Simulation summary

Task: estimate the r²SCAN result for Co3Ga3O8 (R-3m).
Answer: modulus of rigidity (G) 82 GPa and Young's modulus of elasticity 216 GPa